Computed values

## the reaction Al(CH3CH(CH2)CH3)3* → Al(CH3CH(CH2)CH3)2* + CH3CH(CH2)CH3* on Al-terminated θ-CuAl2(001) precovered with 1.6 CH3CH(CH2)CH3 per nm², 1.83 nm² cell
optB88-vdW//rev-vdW-DF2 results
remark: the same calculation in rev-vdW-DF2 missed its lab check on clean surfaces' barriers; counts from the reactant's rearranged layer; the top may be too high, as its layer is in a higher form than the reactant's; no saddle, as the path falls straight to the products
energy of the proposed path's top relative to the gas-phase reactant: -1.62 eV

## BN in F4̄3m, pure-edge Lomer dislocation with b = a/2⟨110⟩, slip vector 1/2⟨110⟩ on (001), dislocation line ∥ ⟨110⟩, minimum-energy core of those found, 11 Å between the two cores of the dipole
dielectric-dependent r2SCAN hybrid on r2SCAN geometries results
remark: not checked against measurements; the crystal between the cell's cores is strongly sheared
line energy (core and elastic parts, mean of the B and N cores): 3.748 eV/Å

## gas-phase dissociation SiMe2(NMe2)⁺ → SiMe2⁺ + NMe2
ωB97M-V//ωB97X-D3(BJ) results
remark: not checked against measurements
dissociation energy at 0 K: 5.20 eV

## two-atom system of uncharged F and Zr in free space, lowest electronic state found, relative to the separated-atom limit
scalar-relativistic ωB97M-V results
remark: not checked against measurements
interaction energy (1 Å apart): 45.83 eV
interaction energy (1.1 Å apart): 26.12 eV
interaction energy (1.2 Å apart): 13.54 eV
interaction energy (1.3 Å apart): 5.391 eV
interaction energy (1.4 Å apart): 0.151 eV
interaction energy (1.5 Å apart): -3.102 eV

## hydrogen-passivated (2×1) reconstruction of the silicon (001) surface, outside the reaction site, reaction Ge2H6(g) → GeH3* + GeH3* (dissociative adsorption) at the two atoms of one dimer (bare Ge and bare Ge), slab model with a 2.36 nm² lateral cell
transition-state theory on RPBE//r2SCAN+rVV10 results
remark: r2SCAN+rVV10 missed its lab check on barriers
log10 of the rate of crossing the barrier in s⁻¹ (from the gas at 1 Torr, per free site, 400 °C): -6.9
log10 of the rate of crossing the barrier in s⁻¹ (from the gas at 1 Torr, per free site, 600 °C): -5.0
log10 of the rate of crossing the barrier in s⁻¹ (from the gas at 1 Torr, per free site, 800 °C): -3.7
log10 of the rate of crossing the barrier in s⁻¹ (from the gas at 1 Torr, per free site, 1000 °C): -2.8

## gas-phase reaction of Ir(acac)(CO)₂ with SiH₂Cl₂ to give IrCl(CO)₂ and SiH₂ClOC(CH₃)(CHC(CH₃)(O)) by ligand exchange, acac: acetylacetonate
ωB97M-V//ωB97X-D3(BJ) results
remark: not checked against measurements
transition-state enthalpy at 298 K (relative to the separated reactants, singlet path, step 1 of 2): 77.6 kJ/mol

## GaN in F-43m, intrinsic stacking fault on (111), repeated every 44 Å
r²SCAN results
remark: not checked against measurements
theoretical band gap without the fault: 2.183 eV

## reduced-density amorphous InGaZnO₄ (ρ = 5.53 g cm⁻³), O atom (bonded to 1 In, 1 Ga and 2 Zn; 3.51 Å from the defect) at interstitial H (charge +1; as a hydroxyl; nearest metals In at 2.6 Å, In at 2.6 Å, Ga at 2.8 Å, Zn at 3.1 Å and In at 3.1 Å)
LAK on r2SCAN geometries results
remark: such values missed their lab check; a learned potential made the glass; includes a lasting rearrangement of the glass
quadrupole coupling C_Q of ¹⁷O: 2.95 MHz

## interstitial H in a non-crystalline In-Ga-Zn mixed oxide (In:Ga:Zn = 1:2:1 by moles of metal), 171-atom cell, configuration 4
r²SCAN results
remark: a learned potential made the glass; not checked against measurements
mean energy over all O sites, relative to the most stable form found (charge +1): 1.24 eV
standard deviation of the energy over all O sites (charge +1): 0.40 eV

## gas-phase dissociation HCOOMe → CH3OCO + H, parent molecule: methyl formate
ωB97M-V//ωB97X-D3(BJ) results
remark: not checked against measurements
bond dissociation energy at 0 K: 4.22 eV

## amorphous In-Ga-Zn oxide (In:Ga:Zn = 1:3:6), O atom (bonded to 2 Ga and 1 Zn; 2.97 Å from the defect) at an O vacancy (charge 0; the missing O was bonded to 1 Ga and 3 Zn; nearest metals Zn at 2.1 Å, Zn at 2.1 Å, Zn at 2.5 Å, Ga at 2.6 Å and Ga at 3.1 Å)
r²SCAN results
remark: such values missed their lab check; a learned potential made the glass
quadrupole coupling C_Q of ¹⁷O: 4.30 MHz
field-gradient asymmetry η: 0.66

## 4-layer WSe₂ slab with stacking order AbA BcB CaC AbA, stacking listed bottom to top, anions in uppercase
optB86b-vdW results
remark: not checked against measurements
spacing between the facing atomic planes of layers 1 and 2 (from the bottom): 3.197 Å
spacing between the facing atomic planes of layers 2 and 3 (from the bottom): 3.198 Å
spacing between the facing atomic planes of layers 3 and 4 (from the bottom): 3.198 Å

## polar o-Hf₀.₅Zr₀.₅O₂ with 18.8% of the cations replaced by Sn, at zero stress, single quasirandom Hf₁₃Zr₁₃Sn₆O₆₄ supercell without domain walls, tensor axes: 1 long axis, 3 along P (P = 0 in fluorite)
PBEsol results
remark: not checked against measurements; uncertain, as one strain is very soft
piezoelectric constant d33: -5.2 pm/V
piezoelectric constant d31: -13.6 pm/V
piezoelectric constant d32: -0.9 pm/V
piezoelectric constant d15: -8.7 pm/V
piezoelectric constant d24: 4.3 pm/V

## amorphous InGaZnO_x (In/Ga/Zn molar ratio 1/1/4), Ga atom (bonded to 4 O; 2.97 Å from the defect) at interstitial H (charge -1; as a hydroxyl; nearest metals Ga at 2.4 Å, Zn at 2.5 Å, Zn at 2.6 Å, Ga at 2.8 Å and Ga at 3.0 Å)
r²SCAN results
remark: not checked against measurements; a learned potential made the glass; it may ionize in a larger cell; metals trap two of the electrons, and in HSE06 such forms are almost never as stable as charge +1; without the cell's charged background, about 0.2 eV higher per unit of positive charge; with the core hole its sign may differ
initial-state Ga 1s binding-energy shift (relative to its element's mean in the defect-free film): 0.00 eV
initial-state Ga 1s binding-energy shift (relative to the same atom without the defect): 0.05 eV

## TaCl₅/C54-TiSi₂(001), clean surface, not dissociated, surface concentration 0.64E14 cm-2
optB88-vdW results
remark: not checked against measurements; the thin slab distorts; the surface is metastable, as it has a lower form; at best metastable, as a reacted form is lower in r2SCAN+rVV10
adsorption energy (negative if bound): -4.85 eV

## ZrNiH3 in Cmcm, r2SCAN structure, axes a < c < b
LAK results
ballistic conductance per area (across the (001) plane): 0.515 ×10¹⁵ S/m²
ballistic conductance per area (across the (100) plane): 0.571 ×10¹⁵ S/m²
ballistic conductance per area (across the (010) plane): 0.455 ×10¹⁵ S/m²
ballistic conductance per area (across the (110) plane): 0.570 ×10¹⁵ S/m²
ballistic conductance per area (across the (101) plane): 0.584 ×10¹⁵ S/m²
ballistic conductance per area (across the (011) plane): 0.498 ×10¹⁵ S/m²

## Cu (111), bare, reaction C4H10O3P* + H2O → BuPO3H2 + OH* at a full inhibitor layer of butylphosphonic acid (bound by BuPO3H2 → PC4H10O3* + ½ H2; 5.4 per nm²), 1.48 nm² of surface per supercell
r2SCAN+rVV10 results
remark: other bonds change too
Bader charge of the reacting H atom at the transition state: 0.68 e

## HCO adsorbed on the Ir(111) surface precovered with 7.8 × 10^14 O atoms/cm², slab area 1.03 × 10⁻¹⁴ cm² per cell
rev-vdW-DF2 results
net Bader charge on the adsorbate: -0.19 e
work function change on adsorption: -0.21 eV
highest harmonic wavenumber of the adsorbate: 2911 cm-1

## 4H-SiC(0001), with one OH on each top Si atom, after replacing 6.1 OH per nm² by Cl, reaction OH(surface) + HCl(g) → Cl(surface) + H2O(g), 0.98 nm² cell
HSE06//r2SCAN+rVV10 results
remark: r2SCAN+rVV10 missed its lab check on metals; on the hexagonally stacked one of this polytype's two terraces; the starting surface has a lower form
mean reaction energy (from zero up to this coverage): 0.51 eV
mean reaction energy (from 3.1 per nm² up to this coverage): 0.57 eV

## hexagonal La2O3 in P-3m1, Sb on La's site, charge +2, on the O site with 4 La at 2.37 to 2.45 Å, atom: O with 1 Sb at 2.07 Å and 4 La at 2.63 to 2.92 Å, 2.1 Å from the defect
r²SCAN results
Bader charge of O (ground state): -1.37 e
change in the Bader charge of O (from the perfect crystal): 0.07 e

## Al–CH₃CH(CH₂)CH₃ bond scission in Al(CH₃CH(CH₂)CH₃)2Cl* yielding Al(CH₃CH(CH₂)CH₃)Cl* and CH₃CH(CH₂)CH₃* on the Al/Rh-terminated RhAl(110) slab
r2SCAN+rVV10//rev-vdW-DF2 results
remark: the same calculation in rev-vdW-DF2 missed its lab check; an adsorbate has partly split
activation barrier from the adsorbed reactant: 0.55 eV

## zincblende Ga₀.₇₅Sc₀.₂₅N containing compensating cation vacancies (2.08% of cation sites) and nitrogen vacancies (2.08% of nitrogen sites), no applied stress, one SQS realization with cell contents Ga₃₅Sc₁₂N₄₇
r²SCAN results
remark: not checked against measurements
energy relative to the wurtzite phase: 64.6 meV per formula unit

## gas-phase ion-pair formation e⁻ + WOCl4(NCMe) → WOCl4⁻ + MeCN⁺ + e⁻, NCMe: acetonitrile
B2GP-PLYP-D3(BJ)//ωB97X-D3(BJ) results
remark: not checked against measurements
thermochemical threshold energy at 0 K: 9.34 eV

## gas-phase ZnBrI fragmenting into ZnI and atomic bromine
r2SCAN-D4//ωB97X-D3(BJ) results
remark: not checked against measurements
bond dissociation energy at 0 K: 3.79 eV